Calculations on FrRbHgF4 (space group I4mm) with DFT (r2SCAN) yield a calculated band gap Eg of 2.49 eV.
With DFT (r2SCAN), we obtain for YScPt (space group P6̄2m) (remark: metallic, and in good metals electrons carry most of the heat) a Pugh's ductility index (B/G) of 4.07, a longitudinal wave velocity of 3.93 km/s, a transverse elastic wave velocity vt of 1.69 km/s, a Debye-averaged speed of sound of 1.91 km/s, a ΘD of 201 K and a minimum lattice thermal conductivity of 0.51 W/(m K).
Calculations on Hf₃NbFe₂ (space group P4/mmm) with DFT (r2SCAN) yield a magnetization M of 0.00 Bohr magnetons per atom.
Calculations on Nb₂Mo₄Ge₃C₃ (space group C2/c) with DFT (r2SCAN) yield a worst-axis resistivity scaling figure of merit ρ0 × λ of 22.9 ×10⁻¹⁶ Ω m².